| compound | space group | system | method | result |
|---|---|---|---|---|
| Y2MnNi4As3 | P-4m2 | - | r²SCAN | DOS within ~0.2 eV of EF 0.537 states/eV per atom; spin polarization near the Fermi level 11.30 %; maximum site-projected spin moment 3.792 μ_B |
| Nb4Au3 | P6/mmm | - | SOGGA | DOS within ~0.2 eV of EF 0.921 states/eV per atom |
| MnNb2 | I4/mmm, no. 139 | - | LDA (VWN) | DOS within ~0.2 eV of EF 0.567 states/eV per atom; mean Fermi speed 5.407 10⁵ m/s |
| Mn5CoNi | R3m | +1% biaxial strain in the (0001) plane | r2SCAN+rVV10 | DOS within ~0.2 eV of EF 1.347 states/eV per atom; strain energy 4.116 meV per atom; mean in-plane stress (negative in compression) 6.142 GPa |
| TiIrGe | P-62m | - | PBEsol | DOS within ~0.2 eV of EF 0.722 states/eV per atom; Hill shear modulus 91.19 GPa; E_Hill 239.7 GPa; total-energy difference E − E_Pnma 17.74 meV per atom; ν (Hill average) 0.315; speed of sound (longitudinal, polycrystalline) 5.405 km/s |
| ZnInF6 | R-3 | -1.2% uniaxial strain along [0001] | r²SCAN | DOS within ~0.2 eV of EF 0.944 states/eV per atom; strain energy 0.126 meV per atom; tension-positive uniaxial stress -0.510 GPa |
| V3TiC3 | R3m, no. 160 | - | PBEsol | DOS within ~0.2 eV of EF 0.705 states/eV per atom |
| Ni2CuSn | Fm-3m | +3% shear strain between [110] and [001] | HSE06 | DOS within ~0.2 eV of EF 0.368 states/eV per atom; mean Fermi speed 9.066 10⁵ m/s; strain energy 3.539 meV per atom; tangential stress 2.932 GPa |